Compound & Symmetry & Functional & Shear modulus (Hill average) [GPa] & Young's modulus (Hill average) [GPa] \\
\hline
ordered Si$_{0.5}$Ge$_{0.5}$ & Pmc2$_{1}$, no. 26 & Tersoff (force field) & 55.87 & 137.9 \\